Simulation summary

We ran r²SCAN on CdZnO2 (P3m1) and found that its bulk modulus is 120 GPa.

We ran r²SCAN+rVV10 on P2Se3 (P21/c) and found that its bulk modulus is 19 GPa.